Simulation summary

O1-nickel dioxide (+2.4% [11̄00]/[0001] shear strain) was studied in rVV10 (remark: doubtful: it relaxed to a cell whose proportions differ from the given one's by over 8%; without LO-TO splitting), where its highest zone-center phonon equals 617 cm⁻¹.

Sc3GeS2 [P-3m1] was studied in hybrid DFT (HSE06), where its computed band gap equals 0.00 eV.